Ti2TaNbCu2Ru2 (Pmmm, #47), 1/1 SL; r2SCAN meta-GGA; mean distance from Cu to its 8 nearest neighbours 2.689 Å